DFT results

* SrMgSc₂Au₄ in R3̄m, hafnium substituting for scandium, site fraction 1/8: r²SCAN unit-cell edge length a 4.690 Å, lattice parameter c 27.58 Å, mean distance between the dopant and its 7 nearest neighbours 2.818 Å, relative change in mean atomic volume -0.009 %
* Ni₅Ge in Cmmm: PBEsol+SOC calculated energy gap 0.00 eV
* HfTaB₄ in P6/mmm, zirconium substituting for hafnium, site fraction 1/4: MACE-MPA-0 (machine-learned potential) substitution energy E_sub 0.08 eV
* YbCu2Si2, (100) film, about 8 Å thick: HSE06 electronic DOS in a window of about ±0.2 eV centered on the Fermi energy 0.289 states/eV per atom
* silver gallium telluride in I4̄2d: rev-vdW-DF2 calculated largest energy gap near the Fermi level 0.224 eV, calculated electronic gap between occupied and empty levels 0.224 eV; vs expt.: band gap 1.32 eV (chalcopyrite, 300 K)
* A15 Nb3Si in Pm-3n, Pd substituting for Nb, 1 in 24: r²SCAN substitution energy E_sub -0.61 eV
* CrPO₅ in P4/n: optPBE-vdW formation energy -2.09 eV/atom
* Hg₃ZnSe₄ in I4̄2m, (100) surface, film 12.0 angstroms in thickness: r²SCAN calculated Eg^dir 0.845 eV
* nickel tantalate in P4₂/mnm, (001) surface, film 18.0 angstroms in thickness: WC ionization potential 6.23 eV
* La6CN2 in P-1, (110) surface, 9.3 Å film: PBEsol (remark: doubtful: the cells may differ in a second way, such as a distortion that only some of them made, so their differences needn't come from the stated change) work function φ 2.63 eV
* ZrNbAlC in P6̄m2, (112̄0) surface, film 6.3 angstroms in thickness: HSE06 (remark: doubtful: it includes the strain energy of another functional's geometry) surface energy σ 2.39 J m⁻²
* AuCuSn₂ in P3̄m1, (101̄0) surface, film 3.7 angstroms in thickness: PBEsol electronic DOS in a window of about ±0.2 eV centered on the Fermi energy 0.657 states/eV per atom